Calculated properties

* anatase titania, (Mg_Ti + Hᵢ) complex, charge 0, spin 1/2, about Cs symmetry, nucleus: Ti with 6 O at 1.84 to 2.06 Å, 2.06 Å from the atom with the most spin, the higher in isotropic coupling's size of 2 such: r2SCAN on HSE06 geometries (remark: this charge is never the stable one) quadrupole coupling eQVzz/h of ⁴⁷Ti 15.1 MHz, net spin on the atom (in its Voronoi cell) -0.025 electrons